First-principles data

1. CdZnBe2Te4 (space group I-4, no. 82): vdW-DF3-opt2 magnetization M 0.00 Bohr magnetons per atom
2. Ruddlesden-Popper Ba2SnO4 (space group I4/mmm): DFT-r2SCAN magnetization M 0.00 Bohr magnetons per atom
3. GeAs (space group I4mm): anisotropic Eliashberg theory in PBEsol superconducting transition temperature from anisotropic Eliashberg theory 1.0 K
4. K4AgCl5 (space group I4, no. 79): r²SCAN+rVV10 static εr 5.8